Computed values

formula, space group, case, functional, E_vac − EF [eV]
(10-17) tetratin triphosphide surface, R-3m, -, PBEsol, 4.2
(101) Sc2GeO2 surface, I4/mmm, -, r2SCAN, 3.5
Sr3Ir, Pnma, (010) surface, vdW-DF-cx, 2.6
(011) Fe2CuGe2 surface, Pmma, -, r2SCAN, 4.8
Laves phase CsBi2, Fd-3m, (331) surface, r2SCAN+rVV10, 2.8
Nb3Se2, I4/mmm, (001) surface, rev-vdW-DF2, 4.2
(30-31) HfBe5 surface, P6/mmm, -, r2SCAN, 4.3
Tl3PbBi, C2/m, (102) surface, r2SCAN+rVV10, 3.8
(103) Magnéli phase V6O11 surface, -, -, r2SCAN+rVV10, 5.0
(11-22) Sc5Si3 surface, P6_3/mcm, -, r2SCAN, 3.5
(110) PtIn surface, C2/m, -, r2SCAN, 4.3
(01-12) MnCo2Al4 surface, R-3m, -, r2SCAN, 4.2
(21-30) Zr5CuSb3 surface, P6_3/mcm, -, r2SCAN, 4.0
V2Ru3Be, P-3m1, (20-21) surface, r2SCAN, 4.3
Ti2Mo3Si3, I4/m, (112) surface, r2SCAN, 3.9
Ni3GaGe2, P6/mmm, "(10-10) surface, no spin", r2SCAN, 4.7